First-principles data

[hybrid DFT (HSE06)] Ta₃AuBi₁₂O₂₈ (space group P1, No. 1): computed electronic band gap = 2.49 eV
[r2SCAN+rVV10] CdS2 (space group P-421m): computed electronic band gap = 1.61 eV
[an optimally tuned hybrid with spin-orbit coupling] GaCsS₂-mC16: computed electronic band gap = 5.35 eV
[hybrid DFT (HSE06)] Co8(TeO4)(SO4)7 (space group Cmm2): computed electronic band gap = 4.15 eV
[r2SCAN+U] TiHfBa₂O₆ (space group Fm-3m, No. 225): computed electronic band gap = 3.01 eV; vs measured: BaHf0.5Ti0.5O3 (alloy, amorphous): optical gap 4.6 eV (film, direct allowed transition fit, spectroscopic ellipsometry)
[DFT (r2SCAN)] Zn₃Sr₃CsSi₂₀ (space group P4₂/mmc, No. 131): computed electronic band gap = 0.00 eV
[DFT (r2SCAN)] RhTiSi (space group Pnma, No. 62): computed electronic band gap = 0.00 eV
[hybrid DFT (HSE06)] Au₂Be₃Ca₄N₄ (space group Amm2, No. 38): computed electronic band gap = 0.00 eV
[DFT (r2SCAN)] NiGe (space group Pm-3m): computed electronic band gap = 0.00 eV
[hybrid DFT (HSE06)] MoVAgTeO₈ (space group P2₁/c, No. 14): computed electronic band gap = 3.12 eV
[hybrid DFT (HSE06)] Te₂SO₇ (space group Pmn2₁, No. 31): computed electronic band gap = 4.63 eV
[r2SCAN+rVV10] Hg₁₂Sr₃TeS₁₄ (space group C2, No. 5): computed electronic band gap = 1.56 eV